Calculated properties

## Ba2MgCl6 (Fm-3m, #225)
r2SCAN+rVV10 results
energy of formation: -2.71 eV/atom